{"compound": "trigonal Co2Al2Si", "space_group": "P-3m1, #164", "system": "+1% uniaxial strain along [0001]", "method": "GGA-PBEsol", "frequency of the lowest Γ-point optical mode (negative values denote imaginary frequencies) [cm-1]": 226.7}
{"compound": "CdZn3Se2Te2", "space_group": "R3m", "system": "+2.25% uniaxial strain along [11-20], other dimensions held", "method": "HSE", "frequency of the lowest Γ-point optical mode (negative values denote imaginary frequencies) [cm-1]": 31.28}